Calculated properties

1. GaAl₃B₂As₅P (Cm): WC (remark: doubtful: it includes the strain energy of another functional's geometry) formation energy -0.14 eV per atom
2. (11-20)-oriented RhCu surface (P-6m2), 4.0 Å slab: DFT (PBE) density of states within about 0.2 eV of the Fermi level 1.368 states/eV per atom
3. Ge₄S₂SeTe (Pm), I atom occupying a Te lattice site, substituted fraction x = 1/4: DFT-LDA (remark: doubtful: it includes the strain energy of another functional's geometry) substitution energy -0.56 eV
4. (10-10)-oriented CdAl surface (R-3m), 5.1 Å slab: PBE+D3 (remark: doubtful) density of states within about 0.2 eV of the Fermi level 0.269 states/eV per atom
5. Co₃Ni₂Si₁₀ (C2/m): DFT (PBEsol) lattice constant a 6.533 Å, lattice constant b 3.768 Å, lattice constant c 15.53 Å
6. (0 1 0)-oriented SnGeO₄ surface (P2₁/c), 7.0 Å slab: HSE06@PBE calculated smallest direct gap 3.253 eV
7. Ga2AlAs2Sb (P3m1): r2SCAN meta-GGA volume 24.8 Å³ per atom
8. InGaSSe (R3m), sheet, 1 layer thick: r²SCAN+D4 (remark: doubtful) ionization potential 6.10 eV